DFT results

## clean Cu(111), reaction [C5H4N]* + Ru(tmm)(CO)3 → [C5H4N]Ru(tmm)(CO)2* + CO (Ru(tmm)(CO)3 = tricarbonyl(trimethylenemethane)ruthenium) at a full inhibitor layer of pyridine (bound by pyridine → C5H4N* + ½ H2; 4.7 per nm²), less one molecule per cell,, cell footprint 1.48 nm², gas pressure set to 10 Pa
transition-state theory on rev-vdW-DF2//r²SCAN+rVV10 results
remark: not checked against measurements; from a constrained structure, not a true saddle; with estimated vibrations
log10 of the first-order rate constant for reaction of the adsorbed species, in s⁻¹, at 250 °C: -18.2

## amorphous HfO2 with 6.7 OH per 100 Å² of surface, reaction Hf(NEtMe)4 → Hf(NEtMe)3* + NEtMe* (Hf(NEtMe)4 = tetrakis(ethylmethylamido)hafnium), cell footprint 1.19 nm², gas pressure set to 10 Pa
transition-state theory on rev-vdW-DF2//r²SCAN+rVV10 results
remark: this method missed its lab check on sticking probabilities; crowded by its periodic images; includes a rearrangement of the surface; one patch of a glass that a learned potential made; with estimated vibrations
log10 of the first-order rate constant for reaction of the adsorbed species, in s⁻¹, at 250 °C: -1.2

## clean Ta(110), reaction SiMe3(NMe2) → SiMe3* + NMe2* (SiMe3(NMe2) = (dimethylamino)trimethylsilane), cell footprint 1.23 nm², gas pressure set to 10 Pa
transition-state theory on optB88-vdW//r²SCAN+rVV10 results
remark: r2SCAN+rVV10 missed its lab check on sticking probabilities; a higher saddle may lie on the way; an unconfirmed saddle; with estimated vibrations
log10 of the first-order rate constant for reaction of the adsorbed species, in s⁻¹, at 250 °C: 4.9

## bare TiC(100), reaction Ru(tmm)(CO)3 → C7H5O3Ru* + H* (by C-H scission; Ru(tmm)(CO)3 = tricarbonyl(trimethylenemethane)ruthenium), 1.21 nm² cell, gas at 10 Pa
transition-state theory on optB88-vdW//r²SCAN+rVV10 results
remark: r2SCAN+rVV10 missed its lab check on sticking probabilities; a lower, reacted state exists; with estimated vibrations
log10 of the first-order rate constant for reaction of the adsorbed species, in s⁻¹, at 250 °C: -2.8

## amorphous SiO2 with 4.1 OH per nm², reaction O-H* + RuCpEt(CO)2 → O-Ru(C5H5)(CO)2* + C2H6 (RuCpEt(CO)2 = dicarbonyl(cyclopentadienyl)(ethyl)ruthenium) at a full inhibitor layer of bis(dimethylamino)dimethylsilane (bound by SiMe2(NMe2)2 + H* → SiC4H12N* + C2H7N; 2.1 per nm²), 1.45 nm² cell, gas at 10 Pa
transition-state theory on HSE06-D3(BJ)//r²SCAN+rVV10 results
remark: not checked against measurements; a structure isn't fully relaxed; from a constrained structure, not a true saddle; one patch of a glass that a learned potential made; the slab has a lower form; with estimated vibrations
log10 of the first-order rate constant for reaction of the adsorbed species, in s⁻¹, at 250 °C: -23.7

## model native oxide of W: a-WO3, 4.1 OH nm⁻², reaction O-[C5H13O2Si]* + MoO2Cl2 → O-MoOCl2(O[C5H13O2Si])* at a full inhibitor layer of trimethoxy(propyl)silane (bound by Si(nPr)(OMe)3 + H* → SiC5H13O2* + CH4O; 2.0 per nm²), less one molecule per cell,, cell footprint 1.46 nm², gas pressure set to 10 Pa
transition-state theory on optB88-vdW//r²SCAN+rVV10 results
remark: not checked against measurements; from a constrained structure, not a true saddle; one patch of a glass that a learned potential made; with estimated vibrations
log10 of the first-order rate constant for reaction of the adsorbed species, in s⁻¹, at 400 °C: -0.9

## clean W(110), reaction [C4H9S]* + Mo(NtBu)2(NMe2)2 → NMe2* + [C4H9S]Mo(NtBu)2(NMe2) (Mo(NtBu)2(NMe2)2 = bis(tert-butylimido)bis(dimethylamido)molybdenum) at a full inhibitor layer of butanethiol (bound by BuSH → C4H9S* + ½ H2; 6.1 per nm²), less one molecule per cell,, cell footprint 1.48 nm², gas pressure set to 10 Pa
transition-state theory on rev-vdW-DF2//r²SCAN+rVV10 results
remark: not checked against measurements; from a constrained structure, not a true saddle; the reference layer relaxed to a lower form; with estimated vibrations
log10 of the first-order rate constant for reaction of the adsorbed species, in s⁻¹, at 250 °C: -65.5

## Co native oxide surface model: wurtzite CoO(0001), 5.7 OH/nm², all bridging, reaction MoO2Cl2 → MoO2Cl* + Cl* at a full inhibitor layer of aniline (bound by aniline + OH* → C6H6N* + H2O; 3.6 per nm²), cell footprint 1.40 nm², gas pressure set to 10 Pa
transition-state theory on optB88-vdW//r²SCAN+rVV10 results
remark: not checked against measurements; a higher saddle may lie on the way; from a constrained structure, not a true saddle; this method nearly closes the oxide's gap; with estimated vibrations
log10 of the first-order rate constant for reaction of the adsorbed species, in s⁻¹, at 400 °C: 11.1

## Cu2O(100) with 5.6 bridging OH per 100 Å² (model for the native oxide on copper), reaction Si(nPr)(OMe)3 → Si(nPr)(OMe)2* + OMe* (with one of the surface's OH pulled off it and onto the Si in the product's settled form, so that the unit has no bond to the surface; Si(nPr)(OMe)3 = trimethoxy(propyl)silane), cell footprint 1.43 nm², gas pressure set to 10 Pa
transition-state theory on optB88-vdW//r²SCAN+rVV10 results
remark: r2SCAN+rVV10 missed its lab check on sticking probabilities; a lower path may exist; with estimated vibrations
log10 of the first-order rate constant for reaction of the adsorbed species, in s⁻¹, at 250 °C: -0.7

## pristine cubic TaN(100), distorted, reaction pyridine → C5H4N* + H* (by C-H scission, with the H going to the surface's N), cell footprint 1.54 nm², gas pressure set to 10 Pa
transition-state theory on rev-vdW-DF2//r²SCAN+rVV10 results
remark: this method missed its lab check on sticking probabilities; a structure isn't fully relaxed; its electronic state is in doubt; the ideal slab's distortion is peculiar to this cell; with estimated vibrations
log10 of the first-order rate constant for reaction of the adsorbed species, in s⁻¹, at 250 °C: -2.0

## amorphous TiO2 with 4.1 OH per nm², carrying the product of O-H* + MoO2Br2 → O-MoO2Br* + HBr, reaction MoO2Br* + H2 → MoHOBr(OH)*, cell footprint 1.46 nm², gas pressure set to 10 Pa
transition-state theory on optB88-vdW//r²SCAN+rVV10 results
remark: not checked against measurements; one patch of a glass that a learned potential made; the precursor's own reaction is doubtful; with estimated vibrations
log10 of the first-order rate constant for reaction of the adsorbed species, in s⁻¹, at 250 °C: -6.2

## clean (100)-oriented TiN surface, reaction MoCl5 → MoCl4* + Cl* at a full inhibitor layer of CF3C2H4SH (bound by CF3C2H4SH → C3H4SF3* + ½ H2; 5.6 per nm²), cell footprint 1.78 nm², gas pressure set to 10 Pa
transition-state theory on optB88-vdW//r²SCAN+rVV10 results
remark: not checked against measurements; from a constrained structure, not a true saddle; the top may be a constrained point on the way into the layer; with estimated vibrations
log10 of the first-order rate constant for reaction of the adsorbed species, in s⁻¹, at 400 °C: -27.1

## amorphous MoO3 with 4.1 OH per nm² (a model of molybdenum's native oxide), reaction [C6H6N]* + Ru(EtCp)2 → EtCp* + [C6H6N]Ru(EtCp) (Ru(EtCp)2 = bis(ethylcyclopentadienyl)ruthenium) at a full inhibitor layer of aniline (bound by aniline + OH* → C6H6N* + H2O; 2.7 per nm²), 1.46 nm² cell, gas at 10 Pa
transition-state theory on rev-vdW-DF2//r²SCAN+rVV10 results
remark: not checked against measurements; a structure isn't fully relaxed; from a constrained structure, not a true saddle; one patch of a glass that a learned potential made; with estimated vibrations
log10 of the first-order rate constant for reaction of the adsorbed species, in s⁻¹, at 250 °C: -8.5

## hydroxylated hexagonal La2O3(0001), with 10.0 OH per nm², reaction [C4H9S]* + HfCl4 → Cl* + [C4H9S]HfCl3 at a full inhibitor layer of butanethiol (bound by BuSH + OH* → C4H9S* + H2O; 5.8 per nm²), less one molecule per cell,, 1.20 nm² cell, gas at 10 Pa
transition-state theory on optB88-vdW//r²SCAN+rVV10 results
remark: not checked against measurements; from a constrained structure, not a true saddle; other bonds change too; the slab has a lower form; the surface has many forms, and lower ones may exist; the true top may be higher; with estimated vibrations
log10 of the first-order rate constant for reaction of the adsorbed species, in s⁻¹, at 250 °C: 1.4

## clean Co(0001), reaction Ru(tmm)(CO)3 → Ru(tmm)(CO)2* + CO* (Ru(tmm)(CO)3 = tricarbonyl(trimethylenemethane)ruthenium) at a full inhibitor layer of ethanol (bound by EtOH → C2H5O* + ½ H2; 5.4 per nm²), less one molecule per cell,, cell footprint 1.47 nm², gas pressure set to 10 Pa
transition-state theory on rev-vdW-DF2//r²SCAN+rVV10 results
remark: not checked against measurements; from a constrained structure, not a true saddle; the reference layer relaxed to a lower form; the top may be a constrained point on the way into the layer; with estimated vibrations
log10 of the first-order rate constant for reaction of the adsorbed species, in s⁻¹, at 250 °C: 2.1

## disordered RuO2 layer on Ru(0001), with 3.8 OH per nm² (a model of ruthenium's native oxide), reaction C4H12NSi* + H2 → C4H13NSi + H* at a full inhibitor layer of bis(dimethylamino)dimethylsilane (bound by SiMe2(NMe2)2 + H* → SiC4H12N* + C2H7N; 1.9 per nm²), 1.57 nm² cell, gas at 10 Pa
transition-state theory on optB88-vdW//r²SCAN+rVV10 results
remark: r2SCAN+rVV10 missed its lab check on layers' densities and losses; its electronic state is in doubt; one patch of a glass that a learned potential made; the reference surface relaxed to a lower form; with estimated vibrations
log10 of the first-order rate constant for reaction of the adsorbed species, in s⁻¹, at 250 °C: -7.9

## amorphous Al2O3 with 7.2 OH per 100 Å² of surface, reaction O-H* + Si3H8 → O-SiH(SiH3)2* + H2, cell footprint 1.11 nm², gas pressure set to 10 Pa
transition-state theory on r²SCAN+rVV10 results
remark: this method missed its lab check on sticking probabilities; a higher saddle may lie on the way; an unconfirmed saddle; an upper limit; from a constrained structure, not a true saddle; includes a surface proton's move; one patch of a glass that a learned potential made; other bonds change too; the slab has a lower form
log10 of the first-order rate constant for reaction of the adsorbed species, in s⁻¹, at 250 °C: 1.5

## Si(110):H with one Si–H bond per top-layer atom, reaction Si-H* + Ge2H6 → Si-GeH2(GeH3)* + H2, cell footprint 1.25 nm², gas pressure set to 10 Pa
transition-state theory on optB88-vdW//r²SCAN+rVV10 results
remark: r2SCAN+rVV10 missed its lab check on sticking probabilities; a lower path may exist; with estimated vibrations
log10 of the first-order rate constant for reaction of the adsorbed species, in s⁻¹, at 250 °C: -11.1

## clean Ru(0001), reaction Ru(tmm)(CO)3 → C7H5O3Ru* + H* (by C-H scission; Ru(tmm)(CO)3 = tricarbonyl(trimethylenemethane)ruthenium) at a full inhibitor layer of butylphosphonic acid (bound by BuPO3H2 → PC4H10O3* + ½ H2; 5.7 per nm²), less one molecule per cell,, cell footprint 1.57 nm², gas pressure set to 10 Pa
transition-state theory on rev-vdW-DF2//r²SCAN+rVV10 results
remark: not checked against measurements; the reference layer relaxed to a lower form; the top may be a constrained point on the way into the layer; with estimated vibrations
log10 of the first-order rate constant for reaction of the adsorbed species, in s⁻¹, at 250 °C: -8.0
log10 kr (reverse reaction, kr in s⁻¹) at 250 °C: 6.1
log10 of the reaction probability per surface collision at 250 °C: -23.2

## 4H-SiC(0001), with one OH on each top Si atom, reaction O-H* + Hf(MeCp)2Me(OMe) → O-Hf(MeCp)2Me* + MeOH (Hf(MeCp)2Me(OMe) = methoxo(methyl)bis(methylcyclopentadienyl)hafnium), 0.98 nm² cell, gas at 10 Pa
transition-state theory on ωB97M-V//r²SCAN+rVV10 results
remark: r2SCAN+rVV10 missed its lab check on sticking probabilities; on the hexagonally stacked one of this polytype's two terraces; with estimated vibrations
log10 of the first-order rate constant for reaction of the adsorbed species, in s⁻¹, at 250 °C: -4.9

## hydroxylated monoclinic ZrO2(-111) facet bearing 4.5 bridging OH groups per square nanometer, reaction O-H* + Ru(cymene)(chd) → O-Ru(chd)(cymene·H)* (Ru(cymene)(chd) = (1,3-cyclohexadiene)(p-cymene)ruthenium), cell footprint 1.33 nm², gas pressure set to 10 Pa
transition-state theory on ωB97M-V//r²SCAN+rVV10 results
remark: r2SCAN+rVV10 missed its lab check on sticking probabilities; a lower path may exist; with estimated vibrations
log10 of the first-order rate constant for reaction of the adsorbed species, in s⁻¹, at 250 °C: -5.4

## amorphous Si2N2O with surface coverages of 1.7 nm⁻² for NH2, 3.4 nm⁻² for OH and 3.4 nm⁻² for NH, reaction O-H* + Ru(EtCp)2 → O-Ru(EtCp)* + EtCpH (Ru(EtCp)2 = bis(ethylcyclopentadienyl)ruthenium) at a full inhibitor layer of (dimethylamino)trimethylsilane (bound by SiMe3(NMe2) + H* → SiC3H9* + C2H7N; 2.5 per nm²), cell footprint 1.18 nm², gas pressure set to 10 Pa
transition-state theory on optB88-vdW//r²SCAN+rVV10 results
remark: not checked against measurements; from a constrained structure, not a true saddle; its edge-sharing tetrahedra may be unusually reactive; one patch of a glass that a learned potential made; the slab has a lower form; with estimated vibrations
log10 of the first-order rate constant for reaction of the adsorbed species, in s⁻¹, at 250 °C: -33.8

## amorphous InGaZnO4 with 6.9 OH per nm², reaction Hf(OtBu)4 → Hf(OtBu)3* + OtBu* (with one of the surface's OH pulled off it and onto the Hf in the product's settled form; Hf(OtBu)4 = tetrakis(tert-butoxo)hafnium), 2.33 nm² cell, gas at 10 Pa
transition-state theory on HSE06-D3(BJ)//r²SCAN+rVV10 results
remark: r2SCAN+rVV10 missed its lab check on sticking probabilities; a lower path may exist; includes a rearrangement of the surface; one patch of a glass that a learned potential made; the adsorbed molecule has a nearly broken bond; the slab has a lower form; with estimated vibrations
log10 of the first-order rate constant for reaction of the adsorbed species, in s⁻¹, at 250 °C: -3.1

## Ge(100)-(2×1), with one H on each dimer atom, reaction Ge-H* + Si2H6 → Ge-SiH3* + SiH4, 1.28 nm² cell, gas at 10 Pa
transition-state theory on ωB97M-V//r²SCAN+rVV10 results
remark: r2SCAN+rVV10 missed its lab check on sticking probabilities; other bonds change too; with estimated vibrations
log10 of the first-order rate constant for reaction of the adsorbed species, in s⁻¹, at 250 °C: -11.0

## clean Ir(111), reaction [C5H14NSi]* + Hf(NMe2)4 → NMe2* + [C5H14NSi]Hf(NMe2)3* (Hf(NMe2)4 = tetrakis(dimethylamido)hafnium) at a full inhibitor layer of (dimethylamino)trimethylsilane (bound by SiMe3(NMe2) → SiC5H14N* + ½ H2; 1.9 per nm²), cell footprint 1.59 nm², gas pressure set to 10 Pa
transition-state theory on optB88-vdW//r²SCAN+rVV10 results
remark: not checked against measurements; with estimated vibrations
log10 of the first-order rate constant for reaction of the adsorbed species, in s⁻¹, at 250 °C: -12.0

## Si0.5Ge0.5(100)-(2×1), with one H on each dimer atom, reaction Si-H* + HfCp(NMe2)3 → Si-Hf(C5H5)(NMe2)2* + HNMe2 (HfCp(NMe2)3 = (cyclopentadienyl)tris(dimethylamido)hafnium), 1.22 nm² cell, gas at 10 Pa
transition-state theory on rev-vdW-DF2//r²SCAN+rVV10 results
remark: this method missed its lab check on sticking probabilities; one random arrangement of the alloy; with estimated vibrations
log10 of the first-order rate constant for reaction of the adsorbed species, in s⁻¹, at 250 °C: 7.4